Crystal	Space group	System	Method	Remark	Result
Al₇Ba₂Mg	P-4m2	lattice parameters set to Ba₂ZnAl₇ values	revTPSS	doubtful	DOS within ~0.2 eV of E_F 0.271 states/eV per atom
AgAl₂LiSe₄	I-42m	-	GGA-PBEsol	-	calculated E_g^dir 1.537 eV
RuIn3	P42/mnm	-	r²SCAN	-	calculated bandgap 0.39 eV
La₂O₆PdZn	R-3	-	PBEsol+DMFT	-	largest long-lived d-shell local moment in the paramagnetic state 0.000 μ_B; largest instantaneous d-electron local moment 1.103 μ_B
Fe₇Ni	R-3m	-	AM05	-	DOS within ~0.2 eV of E_F 0.978 states/eV per atom; spin polarisation in the vicinity of the Fermi level -43.42 %; max. atomic spin moment m_s 2.646 μ_B
Pb6STe5	C2/m	-	r²SCAN	doubtful: it includes the strain energy of another functional's geometry	E_f -0.51 eV per atom
KNbO₆Sc₂	R3	-	LDA	doubtful	electron effective mass m* 3.03 mₑ
MoNV₂	C2/m	-	GGA-PBEsol	without LO-TO splitting	highest Γ-point phonon frequency 734 cm⁻¹
InRu₃Ta₂	P4/mmm	-	GGA-PBEsol	-	ρλ product along [001] 193.7 10⁻¹⁶ Ω m²
AgAl₂LiTe₄	I-4	-	HSEsol	-	elastic tensor component C13 34.04 GPa; elastic tensor component C33 53.50 GPa; elastic tensor component C44 22.68 GPa; polycrystalline Poisson's ratio ν (Hill average) 0.320; longitudinal wave velocity of the polycrystalline aggregate 3.596 km/s; shear sound speed (polycrystalline) 1.852 km/s
GeMoP₃Ta₃	Amm2	-	r²SCAN	-	density ρ 10.53 g/cm³; mean nearest-neighbour distance 2.517 Å; unit-cell parameter a 3.331 Å; lattice parameter b 6.624 Å; c lattice constant 11.49 Å; ⟨d_NN⟩ (Ge site, 6-fold coordination) 2.582 Å
Ba₅Se₄Te	Immm	-	GGA-PBEsol	-	shear sound speed (polycrystalline) 2.046 km/s; θ_D^el 204.3 K
AgSn₂Te₃	Immm	+3% uniaxial strain parallel to [010]	GGA-PBEsol	without LO-TO splitting	highest Γ-point phonon frequency 123 cm⁻¹
Ge₄S₄SeSn₂Te	Cm	-0.5% biaxial strain parallel to (001)	PET-MAD-S 1.6 (machine-learned potential)	doubtful: it relaxed to a cell whose proportions differ from the given one's by over 8%	minimum optical phonon frequency ω_min at the Γ point (imaginary modes negative) 45.39 cm⁻¹
Ag₂Au₂O₄PbSn	C2	+1% biaxial strain parallel to (001)	LAK	-	calculated bandgap 1.21 eV
K2HgTe	Fm-3m	-	DSH	-	calculated E_g^dir 2.651 eV
CdMg₂S₄Zn	P-4m2	-	HSE06	doubtful	harmonic average of the effective mass of holes over crystal directions 0.586 mₑ
LuNaO₂	P6₃/mmc	-	SCAN	-	calculated bandgap 4.09 eV
CdCl₆CsSb	P312	-	PET-OMat-S (machine-learned potential)	-	volume per atom 36.8 Å³/atom
HfO₈V₃	Immm	-	r²SCAN	-	DOS within ~0.4 eV of E_F 0.342 states/eV per atom; spin polarisation in the vicinity of the Fermi level 99.95 %; maximum zone-centre vibrational frequency of the computational cell 780.0 cm⁻¹; max. atomic spin moment m_s 1.025 μ_B
In2GaAlSe4	C2	+4.5% biaxial strain in the (001) plane, other dimensions held	GGA-PBEsol	-	orientationally averaged electronic relative permittivity ε_r,∞ 9.376; isotropically averaged refractive index n(λ → ∞) 3.062
BaMgNa₂O₈V₂	P-3	-	GGA-PBEsol	-	elastic tensor component C33 132.7 GPa; elastic tensor component C44 35.34 GPa; polycrystalline Poisson's ratio ν (Hill average) 0.288; longitudinal wave velocity of the polycrystalline aggregate 5.574 km/s; shear sound speed (polycrystalline) 3.041 km/s; θ_D^el 427.0 K
AlCoPtTi	F222	-	PBEsol+DMFT	-	largest long-lived d-shell local moment in the paramagnetic state 0.285 μ_B; largest instantaneous d-electron local moment 1.578 μ_B; quasi-particle mass in units of the bare band mass 1.358
Al₂NP	Pmn2₁	-	GGA-PBEsol	-	E_f -0.79 eV per atom